Ag_Si at the CoSi2(111)/β-Si3N4(0001) coincidence interface (Si-terminated CoSi2) (most compressed Si site, solute density 1/0.49 nm⁻², coincidence cell 4:1, twist 0°, ε(Si3N4) = -1.2%, -1.2%) was studied in r2SCAN (remark: not checked against measurements; an idealized interface, with no sites tried inside the Si3N4; depends on the coverage, as the cell is narrow), where its segregation energy relative to a substitutional site in bulk CoSi2 (negative = favorable segregation) equals 0.33 eV.

Within r2SCAN, Mn occupying the Co site at the Σ9 (221)[1-10] symmetric tilt grain boundary of fluorite-type CoSi2 (Co substitutional site, 0.2 Å off the boundary plane, 1 solute/1.27 nm²) (remark: not checked against measurements; a lower, rearranged form isn't counted) is found to have a segregation energy relative to a substitutional site in bulk CoSi2 (negative = favorable segregation) of -0.47 eV.